1. ordered Sr0.5Ca0.5FeO2 in I4/mmm, start: r²SCAN: DFT (r2SCAN) band gap of the r2SCAN starting point for G0W0 0.72 eV
2. Cr3VO6 in R3, start: r²SCAN: DFT (r2SCAN) band gap of the r2SCAN starting point for G0W0 0.70 eV
3. NiCoMn2O6 in R3, start: r²SCAN: DFT (r2SCAN) band gap of the r2SCAN starting point for G0W0 1.02 eV
4. cubic perovskite AgNiF3, start: r²SCAN: DFT (r2SCAN) band gap of the r2SCAN starting point for G0W0 1.50 eV
5. GaCrV2O6 in R3, start: r²SCAN: DFT (r2SCAN) band gap of the r2SCAN starting point for G0W0 0.38 eV
6. MnFeO2 in I41/a: DFT (r2SCAN) band gap of the r2SCAN starting point for G0W0 0.61 eV
7. CsFeO2 in Fd-3m, start: r²SCAN: DFT (r2SCAN) band gap of the r2SCAN starting point for G0W0 3.04 eV
8. Cd2Mn3O8 in C2/m: DFT (r2SCAN) band gap of the r2SCAN starting point for G0W0 1.78 eV
9. KNiCrF6 in F-43m, start: r²SCAN: DFT (r2SCAN) band gap of the r2SCAN starting point for G0W0 2.76 eV
10. (NH4)2NaCrF6 in Fm-3m, start: r²SCAN: DFT (r2SCAN) band gap of the r2SCAN starting point for G0W0 3.63 eV
11. CrRh2VO6 in R3, start: r²SCAN: DFT (r2SCAN) band gap of the r2SCAN starting point for G0W0 0.80 eV
12. AgMnO2 in C2/m, start: r²SCAN: DFT (r2SCAN) band gap of the r2SCAN starting point for G0W0 0.87 eV